Simulation summary

Mn2FeB2(101) (P4/mbm) (9.0 Å slab) was studied in r2SCAN meta-GGA, where its mean density of states in a window of roughly ±0.2 eV centred on E_F equals 0.524 states/eV per atom, its spin polarisation in the vicinity of the Fermi level equals 10.12 % and its maximum atom-resolved spin moment equals 3.579 μB.
Ba3Ge4(100) (Immm) (6.4 Å slab) was studied in r2SCAN meta-GGA, where its mean density of states in a window of roughly ±0.2 eV centred on E_F equals 0.536 states/eV per atom.
Within HSE06 hybrid DFT, CaPtAs(11-20) (P-6m2) (6.3 Å slab) is found to have a mean density of states in a window of roughly ±0.2 eV centred on E_F of 0.417 states/eV per atom.
CaZn2AlSi(100) (Imm2) (12.0 Å slab) was studied in DFT (PBEsol), where its mean density of states in a window of roughly ±0.2 eV centred on E_F equals 0.362 states/eV per atom.
Ba2PtAl(11-20) (R3m) (4.4 Å slab) was studied in r2SCAN meta-GGA (remark: doubtful), where its mean density of states in a window of roughly ±0.2 eV centred on E_F equals 0.522 states/eV per atom.
FePt2(001) (I4/mmm) (17.0 Å slab) was studied in DFT-LDA, where its mean density of states in a window of roughly ±0.2 eV centred on E_F equals 0.855 states/eV per atom, its spin polarisation in the vicinity of the Fermi level equals -23.06 % and its maximum atom-resolved spin moment equals 2.978 μB.
AgAu3Sn(110) (C2/c) (9.1 Å slab) was studied in r2SCAN meta-GGA, where its mean density of states in a window of roughly ±0.2 eV centred on E_F equals 0.251 states/eV per atom.
A sheet of Ag2MoBr6 (R-3) (1-layer) was studied in optB86b-vdW+SOC, where its mean density of states in a window of roughly ±0.2 eV centred on E_F equals 0.634 states/eV per atom, its maximum atom-resolved spin moment equals 1.811 μB and its largest magnitude of the atomic orbital moment μ_L equals 0.080 μB.
Ti2PS2 (R-3m) was studied in HSE06+D3(BJ), where its mean density of states in a window of roughly ±0.2 eV centred on E_F equals 0.385 states/eV per atom.
Within r2SCAN meta-GGA, K2PdNiH6 (P-3m1) is found to have a mean density of states in a window of roughly ±0.2 eV centred on E_F of 0.083 states/eV per atom.
Sr2PdAuIn4(010) (Amm2) (11.4 Å slab) was studied in r2SCAN meta-GGA (remark: doubtful), where its mean density of states in a window of roughly ±0.2 eV centred on E_F equals 0.521 states/eV per atom.
Pt3Cu4 (I4/mmm) was studied in DFT (PBEsol), where its mean density of states in a window of roughly ±0.2 eV centred on E_F equals 0.643 states/eV per atom.
HfNiGe2 (P4/nmm) was studied in DFT (PBEsol), where its mean density of states in a window of roughly ±0.2 eV centred on E_F equals 0.591 states/eV per atom, its shear modulus (VRH average) equals 75.98 GPa, its aggregate Young's modulus Y (VRH) equals 192.8 GPa, its single-crystal elastic constant C11 equals 221.2 GPa, its single-crystal elastic constant C12 equals 89.88 GPa and its single-crystal elastic constant C13 equals 106.9 GPa.
Ta4AuSiC2 (P-6m2) was studied in r2SCAN+D3(BJ), where its mean density of states in a window of roughly ±0.2 eV centred on E_F equals 0.382 states/eV per atom.
Within DFT (PBEsol), the (100) surface of TmNi2P2 (I4/mmm) (3.8 Å film) is found to have a mean density of states in a window of roughly ±0.2 eV centred on E_F of 2.103 states/eV per atom, a spin polarisation in the vicinity of the Fermi level of -78.55 % and a maximum atom-resolved spin moment of 1.282 μB.
Ni8ZnSi2(010) (Immm) (9.3 Å slab) was studied in r2SCAN+rVV10, where its mean density of states in a window of roughly ±0.2 eV centred on E_F equals 0.910 states/eV per atom.
LaYPdCu(110) (F-43m) (7.5 Å slab) was studied in HSE06 hybrid DFT (remark: doubtful), where its mean density of states in a window of roughly ±0.2 eV centred on E_F equals 0.616 states/eV per atom.
A sheet of Mo3VSe7Te (Cm) (2 layers) was studied in DFT-LDA, where its mean density of states in a window of roughly ±0.2 eV centred on E_F equals 0.484 states/eV per atom.
Within HSE06 hybrid DFT, MgRuRhSi(110) (F-43m) (10.5 Å slab) is found to have a mean density of states in a window of roughly ±0.2 eV centred on E_F of 0.258 states/eV per atom.
MoPd2(0001) (R-3m) (20.2 Å slab) was studied in MS-B86bl, where its mean density of states in a window of roughly ±0.2 eV centred on E_F equals 1.057 states/eV per atom.
Within r2SCAN meta-GGA, V2Ru(001) (Cmcm) (10.5 Å slab) is found to have a mean density of states in a window of roughly ±0.2 eV centred on E_F of 0.950 states/eV per atom.
PtPd5(100) (C2/m) (4.5 Å slab) was studied in HSE06 hybrid DFT, where its mean density of states in a window of roughly ±0.2 eV centred on E_F equals 1.137 states/eV per atom.
Within BLYP, RhNiCu2(010) (C2/m) (7.7 Å slab) is found to have a mean density of states in a window of roughly ±0.2 eV centred on E_F of 1.253 states/eV per atom, a spin polarisation in the vicinity of the Fermi level of -30.05 % and a maximum atom-resolved spin moment of 0.617 μB.
Within HSE06 hybrid DFT, the (11-20) surface of V4InGaC2 (P-6m2) (4.4 Å film) (remark: doubtful) is found to have a mean density of states in a window of roughly ±0.2 eV centred on E_F of 0.273 states/eV per atom.
The (010) surface of YScMn2CSi2 (Cm) (5.5 Å film) was studied in r2SCAN+rVV10, where its mean density of states in a window of roughly ±0.2 eV centred on E_F equals 0.504 states/eV per atom, its spin polarisation in the vicinity of the Fermi level equals 10.00 % and its maximum atom-resolved spin moment equals 2.856 μB.
Within HSE06 hybrid DFT, Ru4Ir (R-3m) is found to have a mean density of states in a window of roughly ±0.2 eV centred on E_F of 0.797 states/eV per atom.
Within DFT (PBEsol), MgTi2Ir2 (P4/mbm) is found to have a mean density of states in a window of roughly ±0.2 eV centred on E_F of 0.699 states/eV per atom, a shear modulus (VRH average) of 54.82 GPa, an aggregate Young's modulus Y (VRH) of 149.0 GPa, a single-crystal elastic constant C11 of 237.4 GPa, a single-crystal elastic constant C12 of 165.3 GPa and a single-crystal elastic constant C13 of 107.3 GPa.
Within r2SCAN+SOC, Ta3Pd (Cmmm) is found to have a mean density of states in a window of roughly ±0.2 eV centred on E_F of 0.952 states/eV per atom and a Fermi-surface average of v_F of 3.962 10⁵ m/s.
half-Heusler YbPtSb was studied in HISS, where its mean density of states in a window of roughly ±0.2 eV centred on E_F equals 0.644 states/eV per atom and its Fermi-surface average of v_F equals 5.245 10⁵ m/s.
The (11-20) surface of MnFe2Ni (R-3m) (4.9 Å film) was studied in HISS, where its mean density of states in a window of roughly ±0.2 eV centred on E_F equals 0.169 states/eV per atom, its spin polarisation in the vicinity of the Fermi level equals 20.52 % and its maximum atom-resolved spin moment equals 4.047 μB.
Within rMS-RPBEl, the (010) surface of Zr2AlSi2 (C2/c) (10.4 Å film) is found to have a mean density of states in a window of roughly ±0.2 eV centred on E_F of 0.435 states/eV per atom.
Within HSE06 hybrid DFT, AuCu3(110) (Pmmm) (8.6 Å slab) is found to have a mean density of states in a window of roughly ±0.2 eV centred on E_F of 0.233 states/eV per atom.